Crystal & Space group & Theory & E_f [eV/atom] \\
\hline
ScCu₂GaO₄ & C2/m & GGA-PBEsol & -1.89 \\